intermetallic Li5Tl2 (space group R-3m, no. 166); PBE; formation energy: -0.24 eV/atom